Calculated properties

| formula | space group | system | experiment | functional | remark | result |
|---|---|---|---|---|---|---|
| HfNi₂Si₂ | I4/mmm, No. 139 | - | - | PBEsol | - | lattice parameter a 3.711 Å; unit-cell edge length c 9.601 Å |
| Al4As2SbP | R3m | neutral As vacancy (site 1 of 2), 32-atom cell, from the pure elements | - | MACE-MPA-0 (machine-learned potential) | - | defect formation enthalpy ΔH_f 3.26 eV |
| NbPt2Al3 | Pmc21 | (110) surface, 3.7 Å film | - | r2SCAN | - | E_vac − E_F 4.17 eV |
| Ni₇Sn₄ | P6̄m2, No. 187 | neutral Sn vacancy (V_Sn) (8-fold site), 33-atom supercell | - | AM05 | - | density of states within about 0.4 eV of the Fermi energy 0.659 states/eV per atom |
| wurtzite GaN | P63mc | (10-10) surface, 11.2 Å film | GaN (P63mc): ionisation energy = 7.5 eV (p-type; sum of electron affinity and band gap) | HSE06@PBE | - | valence band maximum below the vacuum level 6.54 eV |
| cubic indium nitride | - | - | a = 4.98 Å (cubic, 300 K) | PBEsol | - | lattice parameter a 4.980 Å |
| 3C-silicon carbide | F4̄3m, No. 216 | (110) surface plane, 9.3 Å layer with hydrogen surface passivation | - | r2SCAN+D4 | doubtful: it includes the strain energy of another functional's geometry | surface energy γ relative to the bulk crystal and gas-phase H₂ 0.112 J/m² |
| AuTl2 | I4/mcm | (101) surface, 4.4 Å film | - | r2SCAN | doubtful: it includes the strain energy of another functional's geometry | E_surf 0.36 J/m² |
| GeBiSbTe₄ | R3m, No. 160 | nanosheet, 1-layer | bulk GeBiSbTe4 (trigonal, R-3m): band gap = 0.2 eV | r2SCAN+rVV10 | - | calculated E_g 0.62 eV |
| BiRu₂AsO₆ | R3, No. 146 | - | - | PBEsol | - | lattice parameter a 5.624 Å; unit-cell edge length c 12.64 Å |
| Ge₃Si₃N₈ | C2, No. 5 | Al substituting for Ge (Al_Ge) (site 1 of 2), site fraction 1/6 | - | PBE | - | calculated widest gap in the density of states around E_F 2.873 eV; calculated gap between the highest occupied and lowest unoccupied levels 0.000 eV |
| CsHClF | Ima2 | - | - | HSE06@PBE | - | calculated widest gap in the density of states around E_F 6.590 eV; calculated gap between the highest occupied and lowest unoccupied levels 6.590 eV |
| SnGeSi3 | R3m | neutral Si vacancy (site 1 of 6), 30-atom cell, from the pure elements | - | r2SCAN | doubtful: it includes the strain energy of another functional's geometry | defect formation enthalpy ΔH_f 3.09 eV |
| hexagonal molybdenum ditelluride | - | neutral Te vacancy (V_Te), 24-atom supercell | - | r2SCAN+rVV10 | - | average outward movement of the atoms coordinating the defect site -0.077 Å; greatest distance moved by any host atom 0.091 Å |
| SnS2 | - | sheet | - | r2SCAN | - | E_vac − E_CBM 5.25 eV |
| Ta2V3Mn | R-3m | - | - | r2SCAN | - | density of states within about 0.4 eV of the Fermi energy 0.506 states/eV per atom |
| GeSb2Te4 | R3m | neutral Sb-on-Ge antisite, 28-atom cell, from the pure elements | - | LDA | - | defect formation enthalpy ΔH_f 0.31 eV |
| tantalum nitride | - | thin (112̄0)-oriented layer, ~7 Å thick, outermost Ta replaced by Mo | - | HSEsol | doubtful: this k-mesh is coarse for a metal | E_vac − E_F 4.52 eV |
| aluminum arsenide | - | Se substituting for As (Se_As), site fraction 1/16 | - | HSE06 | doubtful | total magnetic moment per cell 0.000 μ_B; maximum spin magnetic moment on a single atom 0.000 μ_B |
| 3R-molybdenum disulfide | R3m, No. 160 | nanosheet, 4 monolayers | - | HSE06@PBE | - | calculated E_g 1.39 eV |
| BiIn₂SbTe₆ | Cm, No. 8 | nanosheet, 1-layer | - | PBE+D3(BJ) | doubtful: the gap is so narrow that the bands may be crossed or inverted | calculated minimum direct band gap 0.167 eV |
| InAlN2 | R3m | neutral N vacancy (next to 3 Al and 1 In), 28-atom cell, from the pure elements | - | PBE | - | defect formation enthalpy ΔH_f 3.40 eV |
| MoN | P63/mmc | neutral H interstitial, 32-atom cell | - | PBEsol | - | greatest distance moved by any host atom 0.079 Å |
| YVAs₄ | Pmn2₁, No. 31 | (100) surface plane, 3.5-Å-thick slab | - | LDA | - | E_vac − E_F 4.54 eV |
| HfVTe₄ | P2/m, No. 10 | Fe substituting for vanadium (Fe_V), site fraction 1/4 | - | rev-vdW-DF2 | - | substitution energy 1.10 eV |
| Ga₄AlSb₅ | R3m, No. 160 | (112̄0) surface plane, 6.5-Å-thick slab | - | PBE | doubtful: it includes the strain energy of another functional's geometry | E_surf 0.51 J/m² |
| Pb3CdS4 | R-3m | (11-20) surface, 10.2 Å film | - | HSE06 | - | E_vac − E_CBM 3.87 eV |
| ScAlN₂ | P4̄m2, No. 115 | - | - | LDA | - | hole effective mass m_h* harmonically averaged over directions 1.778 m0 |
| SbInSeTe₂ | R3m, No. 160 | nanosheet, 2 monolayers | - | PBE+D3(BJ) | doubtful | valence band maximum below the vacuum level 4.37 eV |
| ZrGeSi4N8 | F-43m | - | - | PBEsol | - | bulk modulus 259 GPa |
| AlInGa₆As₈ | I4̄2m, No. 121 | - | - | LDA | - | CBM effective mass 0.03 m0 |
| WMoSe2Te2 | P-6m2 | V substituting for W, 1 in 4 | - | PBE | doubtful: it includes the strain energy of another functional's geometry | substitution energy -0.46 eV |